Simulation summary

Pt5Pd4 (Immm) / EAM (force field) / bulk modulus 268 GPa
rubidium hydrosulfide (RbHS) (Cmcm), (100) facet, 9.8 Å thin film / HSE06 / theoretical smallest direct gap 3.998 eV
TaPt2SSe5 (Cm), neutral Se vacancy (V_Se) (site 1 of 5), 36-atom simulation cell / BEEF-vdW (remark: doubtful: the average over energy may be far from the value at the Fermi level itself, and can even change the other way) / density of states within about 0.4 eV of the Fermi level 0.294 states/eV per atom
Pb2ZrNbO6 (R3m), In dopant on a Pb site (In_Pb) (site 1 of 2), 1 of 8 replaced / PET-OMAD-S (machine-learned potential) / substitution energy -0.78 eV
Zr2Ti2Se5Te3 (P1), Bi substituting for Te (site 2 of 3), 1 in 9 / HSE06+D3(BJ) (remark: doubtful: it includes the strain energy of another functional's geometry) / substitution energy 1.57 eV
La2NiAl4Ge2 (I4/mmm), Y dopant on a La site (Y_La), 1 of 8 replaced / HSE06 / density of states within about 0.4 eV of the Fermi level 0.325 states/eV per atom
Y6Cu6Te2Se (P-62m) / PET-OMAD-S (machine-learned potential) / formation energy -0.75 eV per atom
ScHfIrPd (F-43m), (110) facet, 4.6 Å thin film / vdW-DF-C09 / theoretical band gap 0.00 eV
TaSiP (P4/nmm), (100) facet, 10.2 Å thin film / HISS / work function 4.65 eV
AuCu4Mg2Zn2 (Imm2) / GGA-PBEsol / density of states within about 0.4 eV of the Fermi level 0.290 states/eV per atom / energy of mixing from AuCu4Zn4 and AuCu4Mg4 in the I4/mmm structure -15.16 meV/atom
ScMn4P2 (P42/mnm), (100) facet, 13.5 Å thin film / r²SCAN+rVV10 (remark: doubtful) / work function 4.89 eV
V3AsN (Cmcm), (110) facet, 11.7 Å thin film / PET-OMAD-S (machine-learned potential) (remark: doubtful: the cells may differ in a second way, such as a distortion that only some of them made, so their differences needn't come from the stated change) / surface energy 1.98 J/m²
Mg3LaY2Ir3 (Amm2), (010) facet, 6.3 Å thin film / HSE06 (remark: doubtful) / work function 3.19 eV
HfNiSi2 (P4/nmm), Co dopant on a Ni site (Co_Ni), 1 of 8 replaced / GGA-PBEsol / density of states within about 0.4 eV of the Fermi level 0.586 states/eV per atom / spin polarisation near the Fermi level 0.45 % / net spin moment of the cell 0.718 μB / largest spin moment on one atom 0.309 μB
KGdTe2 (R-3m), neutral Gd vacancy (V_Gd), 28-atom simulation cell / GGA-PBEsol (remark: doubtful) / net spin moment of the cell 39.49 μB / largest spin moment on one atom 6.948 μB
ordered Mg0.5Hg0.5S (Pmc21) / GGA-PBEsol / hole mass (harmonic mean over directions) 0.466 m_e / shear modulus (Hill average) 16.33 GPa / Young's modulus (Hill average) 44.83 GPa / Poisson's ratio (Hill average) 0.372 / longitudinal speed of sound in a polycrystal 4.000 km/s